Computed values

At the Boltzmann transport with scattering in proportion to the density of states (r2SCAN's bands fitted to HSE06's, with spin-orbit coupling) level, Ga₂ZnSiN₄ in I-4 (temperature: 600, bands: hse06, doping: 21) shows a thermoelectric power for 10²¹ holes/cm³ at 600 K assuming a relaxation time inversely proportional to the density of states of 122 uV/K.

At the Boltzmann transport with scattering in proportion to the density of states (r2SCAN's bands fitted to HSE06's, with spin-orbit coupling) level, AlGaZnGeN₄ in Pc shows a thermoelectric power for 10²¹ holes/cm³ at 600 K assuming a relaxation time inversely proportional to the density of states of 94 uV/K.

At the Boltzmann transport with scattering in proportion to the density of states (r2SCAN's bands fitted to HSE06's, with spin-orbit coupling) level, PbSr₃Te₄ in R-3m (temperature: 600, bands: hse06, doping: 21) shows a thermoelectric power for 10²¹ holes/cm³ at 600 K assuming a relaxation time inversely proportional to the density of states of 4 uV/K.